Simulation summary

According to r2SCAN, kesterite Cu2BeSnS4(213) surface (remark: may be polar) has a surface energy σ of 0.58 J/m2.
According to r2SCAN, the (111) face of La-Pt-Zn compound LaPt2Zn4 in P42/mnm has a surface energy σ of 1.23 J/m2.